Calculations on WRu₃ intermetallic (P6̄m2, No. 187) with r2SCAN meta-GGA yield a W 5d partial density of states at the Fermi level per eV per W atom of 0.78 and a Ru 4d partial density of states at the Fermi level per eV per Ru atom of 0.94. Calculations on SnV5(PO4)6 (P1) with r2SCAN+U yield a mean atoms-in-molecules (AIM) charge on Sn of 2.74 e, a mean atoms-in-molecules (AIM) charge on V of 1.98 e, a mean atoms-in-molecules (AIM) charge on P of 3.91 e and a mean atoms-in-molecules (AIM) charge on O of -1.50 e. Calculations on RbGdMgTe3 (Cmcm) with r2SCAN+rVV10 yield a conduction-band effective mass of 25.00 m_0. With r2SCAN meta-GGA, we obtain for RhSbO4 (I41md) a m_e* (∥ ab) of 0.42 m_0 and an electron effective mass along [001] of 0.68 m_0. Calculations on V₃Te₄ (vanadium telluride) (P6₃/m, No. 176) with r2SCAN+rVV10 yield a nearest-neighbour bond length d(V–Te) of 2.72 Å. Calculations on Tl₄O₃ (thallium oxide) (P2₁/m, No. 11) with r2SCAN+rVV10 yield a m*_DOS (electrons) of 0.45 m_0, a N_c at room temperature of 7.6e+18 cm^-3, a splitting between the lowest and second-lowest conduction bands of 1.03 eV, a hole effective mass m_p* of 0.78 m_0, a hole DOS mass m_dh of 1.2 m_0 and a 300 K effective density of valence-band states N_V of 3.1e+19 cm^-3. With r2SCAN meta-GGA, we obtain for Hf₂MnCu intermetallic (P4/mmm, No. 123) a ΔE_f of -0.09 eV per atom. With r2SCAN+rVV10, we obtain for C₁₈H₁₇FO₂S (P1̄, No. 2) an effective mass of holes at an angle of 9° to [011] of 3.8 m_0, an effective mass of holes at an angle of 21° to [110] of 18 m_0 and a hole effective mass at 26° from the normal to the bc plane of 46 m_0. Calculations on Eu₅Sn₂As₆ (europium tin arsenide) (Pbam, No. 55) with r2SCAN+rVV10 yield a mean atoms-in-molecules (AIM) charge on Eu of 1.36 e, a mean atoms-in-molecules (AIM) charge on Sn of 0.51 e and a mean atoms-in-molecules (AIM) charge on As of -1.31 e. With r2SCAN meta-GGA, we obtain for C15 YPt₂ a computed band-gap energy (incl. SOC) of 0.00 eV. When it is measured, the band gap is 0 eV (C15, a metal, no gap). Calculations on YSc5Ni4 (P4/mmm) with r2SCAN meta-GGA yield a bare intraband plasma frequency ħω_p of 4.89 eV, an unscreened plasma energy (minimum over polarisation directions) of 4.27 eV, a ħω of the lowest plasmon of 13.01 eV, a −ε′/ε″ (633 nm) of 0.20, a solar absorptance α_s (opaque) of 43 % and a light transmittance τ_v of a 10 nm layer of 44 %. With r2SCAN meta-GGA, we obtain for Sr₂Pt₃Si₅ (strontium platinum silicide) (Ibam, No. 72) a bulk modulus B_0 of 119 GPa.